First-principles data

ScGdS3 (Pnma)
functional: HSE06+D3
spin moment per Gd atom: 6.98 μB